First-principles data

We ran r²SCAN on a Ga atom (bonded to 4 O; to 5 O without the defect; 2.12 Å from the defect) at an O vacancy with one H 3.9 Å away (charge +1; as H on metal; the missing O was bonded to 3 Ga; the metals nearest to the vacant site are Ga at 1.8 Å, Ga at 2.1 Å, Ga at 2.4 Å, Ga at 2.9 Å and Ga at 3.2 Å) in amorphous Ga-Zn mixed oxide with a molar Ga-to-Zn ratio of 5:1 (remark: not checked against measurements; a learned potential made the glass; without the cell's charged background, about 0.2 eV higher per unit of positive charge; with the core hole its sign may differ) and found that its initial-state Ga 1s core-level binding energy shift relative to the Ga average in the defect-free film is 0.72 eV and its initial-state Ga 1s core-level binding energy shift relative to the same atom in the defect-free structure is 0.33 eV.
We ran RPBE//rev-vdW-DF2 on the reaction Ir(Cp)* + O* → Ir* + cyclo[CH(O)CHCHCHCH]* on Ir(100) (remark: this method puts whole depositions too far uphill) and found that its reaction energy for separately adsorbed reactants and products is 1.25 eV.